1. Mn2VGa (Fm-3m), (111) surface, ending in half a plane of Mn over V and, on the other side, ending in half a plane of Mn over Ga: r2SCAN mean surface energy 1.98 J/m², mean tensile surface stress averaged over directions 0.6 N/m
2. BaTeS3 (Pnma), La on Ba's site: r2SCAN+rVV10 with HSE06 band edges (remark: further charges may be stable) transition level above valence band (+1/-1) 1.79 eV, transition level below conduction band (+1/-1) 0.89 eV
3. CaGe2Pt2 (100) surface (P4/nmm, No. 129), CaGe2Pt2 termination above CaGe2Pt2: r2SCAN tensile surface stress averaged over directions 1.5 N/m
4. Mg4CdTe5 (P3m1), (10-10) surface, ending in Mg3Cd2Te5 over Mg5Te5, from the bulk band edges: HSE06 electron affinity 3.58 eV